Calculations on C on N's site next to interstitial H in BN in F-43m (charge -1, spin 1/2, about Cs symmetry, nucleus: B with 1 H at 1.39 Å, 2 N at 1.51 Å and 1 C at 1.52 Å, with the most spin) with PBEsol on HSE06 geometries (remark: this charge is never the stable one) yield a ¹¹B Fermi contact term A_iso of 38.9 MHz, a dipolar hyperfine coupling T of ¹¹B (A∥ = a_iso + 2T) of 27.4 MHz, a ¹¹B quadrupolar coupling constant CQ of -1.53 MHz and a net unpaired spin inside the atomic Voronoi polyhedron of 0.260 electrons.